Computed values

Pt₅SnP (platinum tin phosphide) (P4/mmm), Pt-site Ir (11-fold site), 1 in 20 | r2SCAN+rVV10 | substitution energy: 0.12 eV
YAgAl₄Ge₂ (yttrium silver aluminum germanide) (R3̄m), (112̄0)-oriented surface, 6.3 Å film | PBEsol | surface energy: 1.09 J/m2